crystal  space group  system  functional  remark  result
Ba<sub>2</sub>HfTaO<sub>6</sub>  Fm-3m  -  TPSS  -  mean density of states in a window of roughly ±0.2 eV centred on E<sub>F</sub> 0.202 states/eV per atom
Ca<sub>2</sub>Co<sub>3</sub>Au  R-3m  -  r2SCAN+rVV10  -  mean density of states in a window of roughly ±0.2 eV centred on E<sub>F</sub> 0.602 states/eV per atom; degree of spin polarisation around E<sub>F</sub> -59.77 %; largest atomic spin magnetic moment 1.683 Bohr magnetons
ScPd<sub>5</sub>Si  P4/mmm  -  HSE06  -  mean density of states in a window of roughly ±0.2 eV centred on E<sub>F</sub> 0.141 states/eV per atom
NbSi<sub>2</sub>C<sub>3</sub>  P3m1  -  HSE06  -  mean density of states in a window of roughly ±0.2 eV centred on E<sub>F</sub> 0.359 states/eV per atom
In4AlAs3Sb2  R3m  -1.5% biaxial strain in the (0001) plane  TM  -  mean density of states in a window of roughly ±0.2 eV centred on E<sub>F</sub> 0.034 states/eV per atom
Cu<sub>2</sub>Al<sub>3</sub>  P-3m1  +2.4% shear strain between [11-20] and [0001]  PBEsol  -  mean density of states in a window of roughly ±0.2 eV centred on E<sub>F</sub> 0.254 states/eV per atom; strain energy per atom 1.504 meV/atom; shear stress 1.275 GPa
ordered Sn<sub>0.125</sub>Ge<sub>0.25</sub>Si<sub>0.625</sub>  P3m1  -  GFN1-xTB (tight binding)  -  mean density of states in a window of roughly ±0.2 eV centred on E<sub>F</sub> 0.110 states/eV per atom
ScW<sub>2</sub>B<sub>6</sub>  P6/mmm  -  LAK  doubtful  mean density of states in a window of roughly ±0.2 eV centred on E<sub>F</sub> 0.362 states/eV per atom